Computed values

Pt4Ge (I4/m, #87), (321) facet by r2SCAN meta-GGA (remark: perhaps lowered by a distortion) => surface energy σ 1.1 J m⁻²